Crystal	Symmetry	System	experiment	Theory	Remark	Result
cubic Ca2AuP	Fm-3m	-	-	r2SCAN meta-GGA	without LO-TO splitting	highest Γ-point phonon frequency 198 cm⁻¹
orthorhombic GeCu2O4	Fddd	(110) in-plane biaxial strain of -1%	-	CHGNet 0.3.0 (machine-learned potential)	-	frequency of the lowest Γ-point optical mode (negative values denote imaginary frequencies) 82.35 cm⁻¹
monoclinic MgTeSe4	P2/c	-	-	r2SCAN meta-GGA	-	average of the 6 shortest interatomic distances from the Te site 2.964 Å
orthorhombic MnPt2	Immm	-	-	TPSS	not the ground state	magnetic moment per atom 1.27 μB per atom
triclinic BeCdGeS3O	P1	+2% (010) biaxial strain, out-of-plane dimension fixed	-	DFT (PBEsol)	-	low-frequency dielectric constant 10.3
hexagonal LiRh6Si4	P-6m2	-	-	PET-MAD-S 1.6 (machine-learned potential)	without LO-TO splitting	highest Γ-point phonon frequency 430 cm⁻¹
Au	R-3m	-	-	HSE06 hybrid DFT	doubtful: it includes the strain energy of another functional's geometry	total energy with respect to the face-centered cubic phase 14.48 meV atom⁻¹
magnesite (MgCO3)	R-3c	-4.5% uniaxial strain along [1-100], other dimensions held	-	ωB97X	-	theoretical Eg^dir 12.97 eV
Y3PdAg2	P4/mmm	on the lattice of Y3PdZn2	-	TPSS	-	near-Fermi-level density of states (DOS, window half-width ≈ 0.2 eV) 0.750 states/eV per atom
hexagonal VSe (vanadium(II) selenide)	P63/mmc	+2% axial strain in the [0001] direction	-	r2SCAN meta-GGA	not the ground state	frequency of the lowest Γ-point optical mode (negative values denote imaginary frequencies) 147.5 cm⁻¹
MoRh	P2/m	-	-	PET-OMat-S (machine-learned potential)	-	ΔEf -0.20 eV per atom
tetragonal ordered Rb0.5K0.5NaSe	P4mm	-	-	r²SCAN+D4	-	relative permittivity εr (electronic contribution, averaged over directions) 3.544; n∞ (orientational average) 1.883; double refraction (ne − no) -0.003
rhombohedral Ti2N (dititanium nitride)	R-3m	-	-	HSE06 hybrid DFT	-	theoretical E_gap 0.00 eV
orthorhombic Ga2BN2P	Imm2	-1% axial strain in the [001] direction	-	DFT (PBEsol)	-	frequency of the lowest Γ-point optical mode (negative values denote imaginary frequencies) 169.2 cm⁻¹; mean phonon thermal conductivity κph at a temperature of 300 K 79.86 W/m·K; orientation-averaged phonon thermal conductivity at room temperature for isotopically pure material 85.56 W/m·K
Ba2Au2SnAs	P-6m2	-	-	r2SCAN meta-GGA	-	ρab (phonon-limited, 300 K) 75.32 μΩ cm; 300 K lattice-scattering resistivity along c 2133 μΩ cm; λe-ph 0.609; electron MFP at room temperature 3.848 nm
tetragonal BaMg2AgGa	I4mm	-	-	DFT (PBEsol)	doubtful: it relaxed to a cell whose proportions differ from the given one's by over 8%	bulk modulus B 40 GPa
orthorhombic ordered SrRu2GeAs0.5P0.5	Amm2	-	-	r²SCAN+SOC	-	volume per atom 18.9 Å3/atom
hexagonal Ti4Al3	P6/mmm	strained +3% in shear between [1-100] and [0001]	-	r2SCAN meta-GGA	-	near-Fermi-level density of states (DOS, window half-width ≈ 0.2 eV) 0.539 states/eV per atom; elastic strain energy 4.403 meV atom⁻¹; shear stress τ 2.894 GPa
SrIrNiZn	R3m	-	-	BEEF-vdW	-	ΔEf -0.25 eV per atom
tetragonal Ti2ZnIn	P4/mmm	-	-	r2SCAN meta-GGA	-	volume per atom 17.1 Å3/atom
monoclinic ordered Mg0.5Hg0.5SnTe2	P2/m	-	-	DFT (PBEsol)	-	volume per atom 28.8 Å3/atom
hexagonal Cd5Ag	P-6m2	using the Au5Ag cell parameters	-	r2SCAN meta-GGA	doubtful	near-Fermi-level density of states (DOS, window half-width ≈ 0.2 eV) 0.235 states/eV per atom
tetragonal W2B (tungsten hemiboride)	I4/mcm	-	formation enthalpy = -65.3 kJ/mol (tetragonal C16 CuAl2-type, 298 K)	r2SCAN meta-GGA	-	ΔEf -0.27 eV per atom
orthorhombic ordered Hf0.5Zr0.5AsS	Imm2	-	-	PET-MAD-S 1.6 (machine-learned potential)	-	volume per atom 19.3 Å3/atom